Calculated properties

The reaction [C4H7O2]* + Ru(tmm)(CO)3 → [C4H7O2]Ru(tmm)(CO)2* + CO (Ru(tmm)(CO)3 = tricarbonyl(trimethylenemethane)ruthenium) at a full inhibitor layer of butanoic acid (bound by nPrCOOH → C4H7O2* + ½ H2; 5.6 per nm²), less one molecule per cell, on TiN (100), bare (1.78 nm² cell) was studied in r2SCAN+rVV10 (remark: not checked against measurements; from a constrained structure, not a true saddle; its electronic state is in doubt), where its activation energy from the adsorbed state equals 4.46 eV. The reaction Mo(NtBu)2(NMe2)* + H2 → MoH(NtBu)(NHtBu)(NMe2)* on amorphous HfO$_{2}$ substrate (OH density 6.7/nm²) after the Mo(NtBu)2(NMe2)2 precursor chemisorbs on O-H* and loses one amido ligand as dimethylamine to leave O-Mo(NtBu)2(NMe2)* (2.39 nm² cell) was studied in rev-vdW-DF2//r2SCAN+rVV10 (remark: not checked against measurements; one patch of a glass that a learned potential made; other bonds change too; the reference surface relaxed to a lower form), where its activation energy from the adsorbed state equals 1.30 eV, its apparent barrier (transition state vs. separated reactants) equals 1.22 eV and its reaction energy from the separated reactants to the adsorbed products equals 0.05 eV.